First-principles data

Kr in Pm-3n, no. 223 / HSE06+D3 / calculated Eg^dir 8.453 eV [observed: Kr (solid, Fm-3m): band gap = 11.61 eV]
ZrCo2P2 in P-3m1, no. 164, +1% uniaxial deformation along [11-20] / DFT (PBEsol) / density of states within about 0.2 eV of the Fermi energy 0.830 states/eV per atom / energy relative to the unstrained structure 0.831 meV atom⁻¹ / σ (uniaxial, tension positive) 1.951 GPa